{"formula": "gas-phase dissociative electron attachment e⁻ + IrMeCl3 → IrCl3⁻ + CH3", "xc": "B2GP-PLYP-D3(BJ)//ωB97X-D3(BJ)", "remark": "not checked against measurements; a ground state's spin is unsure", "thermochemical threshold Eth(0 K) [eV]": -1.02}
{"formula": "reaction InH(OH)(g) + e⁻ → InH(g) + OH⁻(g)", "xc": "PBE0-D3(BJ)//ωB97X-D3(BJ)", "remark": "not checked against measurements", "thermochemical threshold Eth(0 K) [eV]": 0.82}
{"formula": "the gas-phase dissociative ionization e⁻ + TaCl4(OSiMe3) → TaCl4 + OSiMe3⁺ (rearranged) + 2 e⁻", "xc": "PBE0-D3(BJ)//ωB97X-D3(BJ)", "remark": "not checked against measurements", "thermochemical threshold Eth(0 K) [eV]": 10.86}
{"formula": "dissociative ionization of gaseous GeCl(NH2) into Ge(NH2) + Cl⁺ + 2 e⁻ by electron impact", "xc": "PBE0-D3(BJ)//ωB97X-D3(BJ)", "remark": "not checked against measurements", "thermochemical threshold Eth(0 K) [eV]": 17.14}
{"formula": "gas-phase dissociative ionization e⁻ + [Al(NMe2)3]2 → Al(NMe2)3⁺ + Al(NMe2)3 + 2 e⁻", "xc": "PBE0-D3(BJ)//ωB97X-D3(BJ)", "remark": "not checked against measurements", "thermochemical threshold Eth(0 K) [eV]": 9.42}
{"formula": "Cl-atom loss on electron ionization of gaseous NbCl4(NCO) (products: NbCl3(NCO)⁺ + Cl + 2 e⁻)", "xc": "B2GP-PLYP-D3(BJ)//ωB97X-D3(BJ)", "remark": "not checked against measurements", "thermochemical threshold Eth(0 K) [eV]": 10.52}
{"formula": "the gas-phase dissociative ionization e⁻ + Si(nPr)(OMe) → Si(nPr) + OCH3⁺ (rearranged) + 2 e⁻", "xc": "ωB97M-V//ωB97X-D3(BJ)", "remark": "not checked against measurements", "thermochemical threshold Eth(0 K) [eV]": 11.88}
{"formula": "the gas-phase ion-pair formation e⁻ + IrOF4 → IrF4⁻ + O⁺ + e⁻", "xc": "PBE0-D3(BJ)//ωB97X-D3(BJ)", "remark": "not checked against measurements", "thermochemical threshold Eth(0 K) [eV]": 12.36}